DFT results

low-density non-crystalline InGaZnO₄ (mass density 5.24 g/cm³), O atom (bonded to 2 In and 2 Ga; to 2 In and 1 Ga without the defect; 2.94 Å from the defect) at an O vacancy holding one H (charge -1; as H on metal; the missing O was bonded to 1 In, 1 Ga and 1 Zn; nearest metals Ga at 1.7 Å, Zn at 1.9 Å, Zn at 2.9 Å, In at 3.2 Å and In at 3.6 Å) | HSE06 on r2SCAN geometries (remark: such values missed their lab check; a learned potential made the glass; it may ionize in a larger cell; metals trap two of the electrons, and in HSE06 such forms are almost never as stable as charge +1) | ¹⁷O quadrupolar coupling constant C_Q 2.19 MHz